First-principles data

According to PBEsol, the (10-10) surface plane of SrMg2 Laves phase (11.1 Å thin film) has a calculated bandgap of 0.00 eV.